Simulation summary

compound	symmetry	system	functional	result
double perovskite Ba₂MgOsO₆	-	-	r²SCAN	atomic volume 13 Å³ per atom
cubic Laves phase lanthanum dialuminide	-	-	r²SCAN	atomic volume 22 Å³ per atom
BNH₂	P3m1	-	HSE	computed bandgap energy 7.2 eV
BaSrPd	R3	non-spin-polarized	r2SCAN+rVV10	theoretical density 4.88 g/cm3; E_coh 3.27 eV atom⁻¹; DOS(EF) 0.397 per eV per atom